First-principles data

formula, symmetry, system, method, remark, result
rhombohedral ordered Mg2Ge0.5Si0.5, R-3m, -, r²SCAN, -, average vibrational frequency of the magnesium atoms 219 cm^-1; average vibrational frequency of the germanium atoms 152 cm^-1; average vibrational frequency of the silicon atoms 254 cm^-1
monoclinic SiSeS, C2/m, conduction-band electrons, HSE06 + spin-orbit coupling, -, "Seebeck coefficient (1e+18 cm⁻³ doping, 300 K) -530 uV/K; Seebeck coefficient (1e+19 cm⁻³ doping, 300 K) -333 uV/K; Seebeck coefficient (1e+20 cm⁻³ doping, 300 K) -146 uV/K; Seebeck coefficient (1e+21 cm⁻³ doping, 300 K) -38 uV/K"
orthorhombic Sc(TeO3)F, Pnna, -, r²SCAN, -, minimum Te–O interatomic distance 1.86 Å; minimum Sc–F interatomic distance 2.02 Å; minimum Sc–O interatomic distance 2.03 Å
monoclinic Ba3Si2P4, C2/c, -, r2SCAN+rVV10, -, maximum phonon wavenumber 475 cm^-1; highest LO phonon frequency at Γ 475 cm^-1; average phonon frequency ⟨ω⟩ 204 cm^-1; Debye temp. (from avg. phonon frequency) 392 K; largest gap in the phonon spectrum 59 cm^-1; zero-point energy 38.0 meV per atom
tetragonal KSrAsO4·8H2O, I4_1md, holes, HSE06 + spin-orbit coupling, "The holes are so heavy that they may hop rather than move in bands, which the calculation assumes", "Seebeck coefficient (1e+18 cm⁻³ doping, 600 K) 808 uV/K; Seebeck coefficient (1e+19 cm⁻³ doping, 600 K) 610 uV/K; Seebeck coefficient (1e+20 cm⁻³ doping, 600 K) 411 uV/K; Seebeck coefficient (1e+21 cm⁻³ doping, 600 K) 212 uV/K"
monoclinic Ba2MgGa2P4, C2/m, temperature: 300 K, r²SCAN, -, median mean free path Λ of thermal energy carriers 20 nm; median heat-carrier speed 2.4 km s⁻¹; median relaxation time of heat-carrying phonons 8.2 ps
orthorhombic BaCaZnSb2, Cmc2_1, temperature: 300 K, r2SCAN+rVV10, -, frequency below which phonons contribute 50% of κL in 100 nm grains 56 cm^-1; frequency below which phonons contribute 90% of κL in 100 nm grains 125 cm^-1
monoclinic Ba2GeO4 (dibarium germanate), P2_1/c, conduction-band electrons, HSE06 + spin-orbit coupling, -, "Seebeck coefficient (1e+18 cm⁻³ doping, 600 K) -463 uV/K; Seebeck coefficient (1e+19 cm⁻³ doping, 600 K) -269 uV/K; Seebeck coefficient (1e+20 cm⁻³ doping, 600 K) -104 uV/K"
orthorhombic LiScGeO4, Pnma, conduction-band electrons, r2SCAN + spin-orbit coupling, -, "Seebeck coefficient (1e+18 cm⁻³ doping, 900 K) -600 uV/K; Seebeck coefficient (1e+19 cm⁻³ doping, 900 K) -403 uV/K; Seebeck coefficient (1e+20 cm⁻³ doping, 900 K) -218 uV/K; Seebeck coefficient (1e+21 cm⁻³ doping, 900 K) -98 uV/K"
melilite-type Er2Be2GeO7, -, -, r²SCAN, signs depend on the cell's orientation, piezoelectric coefficient d14 3.7 pC/N; piezoelectric coefficient d36 1.9 pC/N
orthorhombic CsH2AsO4 (caesium dihydrogen arsenate), Fdd2, -, r²SCAN, -, vibrational free energy at 50 K 120 meV per atom; vibrational free energy at 100 K 117 meV per atom; vibrational free energy at 200 K 104 meV per atom; vibrational free energy at 298 K 85 meV per atom; vibrational free energy at 600 K -3 meV per atom; vibrational free energy at 1000 K -167 meV per atom
Sc3Se3S, I4132, "Se 3d core level, reference: 2H-NbSe2, in space group 194", r²SCAN, -, electron binding energy with the Fermi level taken as zero 54.12 eV; core-level shift (CLS) 1.02 eV; core-level shift excluding final-state screening 0.68 eV; final-state relaxation component of ΔBE 0.35 eV
hexagonal Ga2S3, P61, -, r²SCAN, -, max. longitudinal piezo coefficient e 0.07 C m⁻²; effective d33 along the optimum direction 1.3 pC/N; largest shear piezoelectric modulus d 3.4 pC/N; absolute hydrostatic piezoelectric constant dh 2.6 pC/N; maximum longitudinal g coefficient 13.5 mV m/N; maximum thickness-mode electromechanical coupling coefficient k_t² 0.1 %
orthorhombic Sm2US5, Pnma, temperature: 600 K, r²SCAN, -, frequency below which phonons contribute 50% of κL in 100 nm grains 44 cm^-1; frequency below which phonons contribute 90% of κL in 100 nm grains 117 cm^-1
rhombohedral NiGeO3, R-3, -, r2SCAN+U, -, specific heat capacity at constant volume cV (T = 298 K) 0.502 J/g·K
orthorhombic SrB4O7 (strontium tetraborate), Pmn2_1, conduction-band electrons, HSE06 + spin-orbit coupling, -, "Seebeck coefficient (1e+18 cm⁻³ doping, 900 K) -695 uV/K; Seebeck coefficient (1e+19 cm⁻³ doping, 900 K) -497 uV/K; Seebeck coefficient (1e+20 cm⁻³ doping, 900 K) -304 uV/K; Seebeck coefficient (1e+21 cm⁻³ doping, 900 K) -147 uV/K"